r2SCAN gives IrRuNi2 (Cm) an unscreened Drude plasma energy of 5.57 eV, an unscreened plasma energy (minimum over polarisation directions) of 3.46 eV, a Q_LSP (−ε′/ε″) at 633 nm of 0.73, a fraction of incident sunlight absorbed by an opaque specimen of 23 %, a luminous transmittance of a 10 nm thick film of 10 % and a width of the hyperbolic frequency range of 0.00 eV.

r2SCAN+rVV10 gives Bi2LaSb (P4/mmm) an unscreened Drude plasma energy of 6.81 eV, a lowest volume plasmon energy Ep of 14.14 eV, a Q_LSP (−ε′/ε″) at 633 nm of 0.61, a fraction of incident sunlight absorbed by an opaque specimen of 29 %, a luminous transmittance of a 10 nm thick film of 19 % and a width of the hyperbolic frequency range of 0.00 eV.

r2SCAN predicts that Ga2Fe2YB (P4/mmm) has an unscreened Drude plasma energy of 2.21 eV, a lowest volume plasmon energy Ep of 15.24 eV, a fraction of incident sunlight absorbed by an opaque specimen of 49 %, a luminous transmittance of a 10 nm thick film of 32 % and an average interband contribution to Im(ε) in the 800–2500 nm range of 35.

r2SCAN gives Pd2IrTe2 (Ibam) an unscreened Drude plasma energy of 3.47 eV, an unscreened plasma energy (minimum over polarisation directions) of 3.22 eV, a lowest volume plasmon energy Ep of 18.66 eV, a fraction of incident sunlight absorbed by an opaque specimen of 45 %, a luminous transmittance of a 10 nm thick film of 24 % and a width of the hyperbolic frequency range of 0.00 eV.

r2SCAN gives AlAg2Ca6 (Fmmm) an unscreened Drude plasma energy of 2.98 eV, an unscreened plasma energy (minimum over polarisation directions) of 2.31 eV, a lowest volume plasmon energy Ep of 3.45 eV, an above-plasmon transparency window width of 0.00 eV, a Q_LSP (−ε′/ε″) at 633 nm of 1.8 and a fraction of incident sunlight absorbed by an opaque specimen of 30 %.

r2SCAN gives ZnIr3Mo2 (P4/mmm) an unscreened Drude plasma energy of 6.51 eV, an unscreened plasma energy (minimum over polarisation directions) of 5.43 eV, a fraction of incident sunlight absorbed by an opaque specimen of 34 %, a luminous transmittance of a 10 nm thick film of 11 %, a width of the hyperbolic frequency range of 0.00 eV and an average interband contribution to Im(ε) in the 800–2500 nm range of 38.

r2SCAN gives CaTiVIr2 (I-4m2) an unscreened Drude plasma energy of 3.21 eV, a lowest volume plasmon energy Ep of 12.61 eV, a fraction of incident sunlight absorbed by an opaque specimen of 50 %, a luminous transmittance of a 10 nm thick film of 30 %, a width of the hyperbolic frequency range of 0.00 eV and an average interband contribution to Im(ε) in the 800–2500 nm range of 30.

r2SCAN gives Ga4PdRh2Ca (R-3m) an unscreened Drude plasma energy of 4.54 eV, an unscreened plasma energy (minimum over polarisation directions) of 2.31 eV, a lowest volume plasmon energy Ep of 13.98 eV, a Q_LSP (−ε′/ε″) at 633 nm of 0.54, a fraction of incident sunlight absorbed by an opaque specimen of 39 % and a luminous transmittance of a 10 nm thick film of 36 %.

r2SCAN gives Sc6NiRh (I4/mmm) an unscreened Drude plasma energy of 3.17 eV, an unscreened plasma energy (minimum over polarisation directions) of 2.43 eV, a lowest volume plasmon energy Ep of 12.67 eV, a Q_LSP (−ε′/ε″) at 633 nm of 0.12, a fraction of incident sunlight absorbed by an opaque specimen of 46 % and a luminous transmittance of a 10 nm thick film of 38 %.

r2SCAN gives La3Ni2Au4 (C2/m) an unscreened Drude plasma energy of 3.74 eV, an unscreened plasma energy (minimum over polarisation directions) of 3.46 eV, a lowest volume plasmon energy Ep of 11.10 eV, a Q_LSP (−ε′/ε″) at 633 nm of 0.17, a fraction of incident sunlight absorbed by an opaque specimen of 42 % and a luminous transmittance of a 10 nm thick film of 29 %.

r2SCAN predicts that Zn2Pt4TiMg (P4/mmm) has an unscreened Drude plasma energy of 5.21 eV, an unscreened plasma energy (minimum over polarisation directions) of 1.97 eV, a lowest volume plasmon energy Ep of 18.25 eV, a fraction of incident sunlight absorbed by an opaque specimen of 40 %, a luminous transmittance of a 10 nm thick film of 25 % and a width of the hyperbolic frequency range of 0.24 eV.

r2SCAN predicts that Ga4RhRu2La (R-3m) has an unscreened Drude plasma energy of 3.92 eV, an unscreened plasma energy (minimum over polarisation directions) of 2.17 eV, a lowest volume plasmon energy Ep of 16.03 eV, a fraction of incident sunlight absorbed by an opaque specimen of 45 %, a luminous transmittance of a 10 nm thick film of 30 % and a width of the hyperbolic frequency range of 0.00 eV.

r2SCAN predicts that Ni6Sn2B (Fm-3m) has an unscreened Drude plasma energy of 4.97 eV, a lowest volume plasmon energy Ep of 16.89 eV, a Q_LSP (−ε′/ε″) at 633 nm of 0.36, a fraction of incident sunlight absorbed by an opaque specimen of 43 %, a luminous transmittance of a 10 nm thick film of 37 % and an average interband contribution to Im(ε) in the 800–2500 nm range of 18.

r2SCAN gives Ca3Mg7Ga4 (C2/m) an unscreened Drude plasma energy of 3.63 eV, an unscreened plasma energy (minimum over polarisation directions) of 3.10 eV, a lowest volume plasmon energy Ep of 11.83 eV, a Q_LSP (−ε′/ε″) at 633 nm of 0.44, a fraction of incident sunlight absorbed by an opaque specimen of 34 % and a luminous transmittance of a 10 nm thick film of 23 %.

r2SCAN predicts that Al2Rh (I4/mmm) has an unscreened Drude plasma energy of 4.65 eV, an unscreened plasma energy (minimum over polarisation directions) of 4.16 eV, a lowest volume plasmon energy Ep of 1.05 eV, an interband absorption edge of 0.98 eV, an above-plasmon transparency window width of 0.00 eV and a fraction of incident sunlight absorbed by an opaque specimen of 55 %.

r2SCAN predicts that SnAg2La2 (P4/mbm) has an unscreened Drude plasma energy of 3.18 eV, an unscreened plasma energy (minimum over polarisation directions) of 2.94 eV, a lowest volume plasmon energy Ep of 11.25 eV, a Q_LSP (−ε′/ε″) at 633 nm of 0.12, a fraction of incident sunlight absorbed by an opaque specimen of 43 % and a luminous transmittance of a 10 nm thick film of 28 %.